anisotropic Eliashberg theory in r2SCAN predicts that B4 Li1 Nb1 (Immm, #71) (spin-orbit: if heavy) has a superconducting transition temperature from anisotropic Eliashberg theory in r2SCAN, including any correction for spin-orbit coupling of 1.8 K.
r2SCAN meta-GGA gives the (211) face of Co4 Zn9 (I-43m, #217) a surface energy per unit area of 1.51 J m-2.
r2SCAN+rVV10 gives SnSb2 (P-3m1) an atomic volume of 28.6 Å3/atom.
r2SCAN+rVV10 predicts that the (331) face of cubic boron arsenide (remark: may be polar) has a surface energy per unit area of 2.11 J m-2.